| crystal | space group | case | theory | remark | result |
|---|---|---|---|---|---|
| TaCrC | P3m1 | - | MACE-MPA-0 (machine-learned potential) | - | minimum optical phonon frequency ω_min at the Γ point (imaginary modes negative) 152.6 cm⁻¹ |
| Au2In2CuSb | R3m | - | r²SCAN | - | density of electronic states g(E) within roughly 0.2 eV on either side of the Fermi level 0.347 states/eV per atom |
| NiZrO3 | R-3 | +0.5% biaxial strain in the (10-10) plane | HSE | - | largest local magnetic moment (spin contribution) 1.758 μ_B; E_strain 0.447 meV atom⁻¹; mean in-plane stress σ_∥ (positive = tensile) 1.258 GPa |
| Zn2SeTe | I-42d | - | Stillinger-Weber (force field) | - | mean atomic volume 26 Å^3/atom |
| Ca2Fe4B4ON | Cmmm | - | PET-OMat-S (machine-learned potential) | - | isotropic shear modulus μ (Hill approximation) 59.86 GPa; E_Hill 144.1 GPa; Poisson's ratio (Hill) 0.204; longitudinal wave speed c_L in a polycrystal 6.050 km/s; S-wave velocity of the polycrystalline material 3.690 km/s; Debye temperature from elastic constants 532.0 K |
| ZnHgTi2O6 | R3 | - | vdW-DF3-opt2 | doubtful: the cell and its end members may not have kept one structure | formation energy referenced to the R-3 phases of ZnTiO3 and HgTiO3 15.54 meV atom⁻¹ |
| KMgTeI | P3m1 | - | DD-r2SCANH | - | theoretical lowest direct bandgap 4.353 eV |
| Pt2CuB | P-3m1 | - | mBEEF | - | density of electronic states g(E) within roughly 0.2 eV on either side of the Fermi level 0.200 states/eV per atom; mean carrier speed at the Fermi energy 7.831 10⁵ m/s |
| YTlSe2 | P6_3/mmc | -1% biaxial strain in the (0001) plane | PET-OMat-S (machine-learned potential) | - | mean atomic volume 29 Å^3/atom |
| Y2Pt3RhAl2 | P3m1 | - | r²SCAN | - | formation enthalpy -1.2 eV/atom |
| BaTiAsPS8 | P3 | - | HSE | - | D_calc 3.314 g cm⁻³; average nearest-neighbour interatomic distance 2.243 Å; lattice constant a 6.008 Å; c-axis lattice parameter 8.776 Å; mean bond length at the P site for 4-fold coordination 2.053 Å; mean bond length at the As site for 4-fold coordination 2.176 Å |
| BaRuAs | P4/nmm | -1% biaxial strain in the (001) plane | PBEsol+DMFT | - | largest persistent d-electron local moment in the paramagnet 0.084 μ_B; largest equal-time local magnetic moment of any d shell 1.451 μ_B; quasiparticle mass enhancement 1.068 |
| Cs3BrI2 | P-3m1 | - | N12 | - | mean atomic volume 56 Å^3/atom |
| Cs3ClBr2 | P-3m1 | - | WC | doubtful | directionally averaged hole effective mass (harmonic mean) 1.942 m₀ |
| Mg6SSe5 | C2/m | - | r²SCAN | without LO-TO splitting | ω_max(Γ) 339 cm⁻¹ |
| LiNa2BiBr6 | R3 | - | GGA-PBEsol | - | mean atomic volume 31 Å^3/atom |
| Pb2Hg2Se3Te | P3m1 | - | SevenNet-l3i5 (machine-learned potential) | - | mean atomic volume 37 Å^3/atom |
| B3AlAsSb3 | R3m | - | HSE | - | density of electronic states g(E) within roughly 0.2 eV on either side of the Fermi level 0.107 states/eV per atom |
| CrMoSi3C5 | R3m | - | LDA | - | magnetization M 0.2 Bohr magnetons per atom |
| Bi2Se2IBr | Pm | - | HSE06+D3 | - | mean atomic volume 35 Å^3/atom |
| tetrataenite (NiFe) | - | +1.5% uniaxial strain along [100] | r²SCAN | - | minimum optical phonon frequency ω_min at the Γ point (imaginary modes negative) 211.9 cm⁻¹ |
| ScTlS2 | R-3m | - | GGA-PBEsol | - | directionally averaged long-wavelength refractive index 3.058 |
| Ba2HfS2Se2 | I4/mmm | +1.2% biaxial strain in the (001) plane | SG4 | - | E_strain 3.459 meV atom⁻¹; mean in-plane stress σ_∥ (positive = tensile) 1.668 GPa |
| Pd5In | R32 | - | GGA-PBEsol | - | incompressibility 183 GPa |